DFT results

With DFT (r2SCAN), we obtain for a phosphorus-for-oxygen substitution (P_O) in ilmenite-type nickel titanate (1 of 24 replaced) (remark: not the ground state) a substitutional energy of 6.43 eV. With DFT-PBEsol, we obtain for a vanadium-for-zirconium substitution (site 2 of 3) in ordered Hf0.625Zr0.375C (P3m1, no. 156) (1 of 9 replaced) a substitutional energy of 1.59 eV. Calculations on a cadmium-for-silver substitution (Cd_Ag) in silver aluminum selenide (P-4m2, no. 115) (1 of 8 replaced) with DFT (r2SCAN) yield a substitutional energy of 0.72 eV. With hybrid DFT (HSE06), we obtain for As substituting for Sn in Y5Sn3 (P63/mcm) (1 in 12) a substitutional energy of -0.82 eV.